Simulation summary

[r²SCAN on HSE06 geometries] ordered Hf0.5Zr0.5O2 (#7), Sc-on-Hf substitution, polar orthorhombic phase, Hf and Zr in alternate (001) planes, charge +1, spin 1, about C1 symmetry, nucleus: O with 1 Hf at 2.03 Å, 1 Sc at 2.14 Å and 1 Zr at 2.15 Å, 2.65 Å from the atom with the most spin (remark: a lower, rearranged state exists): ¹⁷O quadrupolar coupling constant CQ = -1.13 MHz, Voronoi spin population of the atom = 0.105 electrons
[r²SCAN on HSE06 geometries] monoclinic HfO2 (P21/c), In on Hf's site next to interstitial Li, charge +1, spin 1/2, about C1 symmetry, nucleus: O with 3 Hf at 2.13 to 2.16 Å and 1 O at 2.33 Å, with the most spin: ¹⁷O quadrupolar coupling constant CQ = -7.10 MHz, Voronoi spin population of the atom = 0.437 electrons
[r²SCAN on HSE06 geometries] beta-Ga2O3, Fe-on-Ga substitution paired with a Li interstitial, charge +1, spin 5/2, on the Ga site with 6 O at a mean 2.00 Å, about C1 symmetry, nucleus: O with 2 Ga at 1.83 to 1.96 Å and 1 Fe at 1.94 Å, 1.94 Å from the atom with the most spin: ¹⁷O quadrupolar coupling constant CQ = 4.14 MHz, Voronoi spin population of the atom = 0.167 electrons
[r²SCAN on HSE06 geometries] alpha-Al2O3 (R-3c), Zn on Al's site next to a vacancy of O, charge +2, spin 1/2, about C1 symmetry, nucleus: O with 4 Al at 1.86 to 1.98 Å, 5.9 Å from the atom with the most spin: ¹⁷O quadrupolar coupling constant CQ = 2.22 MHz, Voronoi spin population of the atom = 0.033 electrons
[PBEsol on HSE06 geometries] monoclinic ZrO2 (#14), Ga-on-Zr substitution paired with a Hf-on-Zr substitution, charge 0, spin 1/2, about C1 symmetry, nucleus: O with 3 Zr at 2.05 to 2.21 Å, 2.72 Å from the atom with the most spin (remark: a lower, rearranged state exists; the sign means little, as η is near 1): ¹⁷O quadrupolar coupling constant CQ = -1.43 MHz
[r²SCAN on HSE06 geometries] wurtzite ZnO, Tc-on-Zn substitution, charge +1, spin 2, about Cs symmetry, nucleus: O with 3 Zn at 2.02 to 2.04 Å and 1 Tc at 2.05 Å, 2.05 Å from the atom with the most spin: ¹⁷O quadrupolar coupling constant CQ = -1.27 MHz, Voronoi spin population of the atom = 0.107 electrons
[HSE06] rutile SnO2 (P42/mnm), W on Sn's site, charge +1, spin 1/2, about D2h symmetry, nucleus: O with 3 Sn at 2.05 to 2.06 Å, 4.98 Å from the atom with the most spin, mean of 4 alike (remark: sensitive to the k-mesh): ¹⁷O quadrupolar coupling constant CQ = 6.66 MHz, quadrupole asymmetry parameter = 0.08, Voronoi spin population of the atom = 0.003 electrons, local p-channel spin population (PAW-sphere projection) = 0.002 electrons
[r²SCAN on HSE06 geometries] hafnon (HfSiO4), Fe-on-Hf substitution, charge 0, spin 3, about C1 symmetry, nucleus: O with 1 Si at 1.62 Å, 1 Hf at 2.10 Å and 1 Fe at 2.12 Å, 2.12 Å from the atom with the most spin, mean of 2 alike (remark: the ground state is unsure): ¹⁷O quadrupolar coupling constant CQ = 2.72 MHz, Voronoi spin population of the atom = 0.110 electrons
[r²SCAN on HSE06 geometries] quartz (SiO2) (#154), Zr-on-Si substitution paired with a Na interstitial, charge 0, spin 1/2, about C1 symmetry, nucleus: O with 1 Si at 1.58 Å and 1 Zr at 1.98 Å, 1.98 Å from the atom with the most spin (remark: this charge is never the stable one): ¹⁷O quadrupolar coupling constant CQ = -2.50 MHz, Voronoi spin population of the atom = 0.037 electrons
[r²SCAN on HSE06 geometries] cubic Y2O3 (#206), Al-on-Y substitution, charge +1, spin 1/2, on the Y site with 6 O at a mean 2.28 Å, about C1 symmetry, nucleus: O with 4 Y at 2.23 to 2.36 Å, 2.76 Å from the atom with the most spin: ¹⁷O quadrupolar coupling constant CQ = 1.26 MHz, Voronoi spin population of the atom = 0.088 electrons
[r²SCAN on HSE06 geometries] hexagonal La2O3, Ti-on-La substitution, charge 0, spin 1/2, about Cs symmetry, nucleus: O with 1 Ti at 1.98 Å and 3 La at 2.36 to 2.37 Å, 1.98 Å from the atom with the most spin (remark: the sign means little, as η is near 1): ¹⁷O quadrupolar coupling constant CQ = -1.63 MHz